α-quartz SiO2 in P3_221, (0001) in-plane biaxial strain of -0.5% by DFT-PBE -> static εr 5 [experiment: unstrained SiO2 (quartz, P3121): static permittivity 4.52]
θ-TaN in P-6m2 by PBEsol+SOC -> calculated Eg 0.0 eV [experiment: TaN (ε, hexagonal, P-62m): band gap 0 eV (a metal, no gap)]